Calculated properties

Calculations on CeB4 (space group P4/mbm) with DFT (r2SCAN) yield a net magnetization of 0.05 μ_B/atom.

With r2SCAN+rVV10, we obtain for C34H32CoN6O6 (space group P-1) a μ_0M_s of 0.048 T.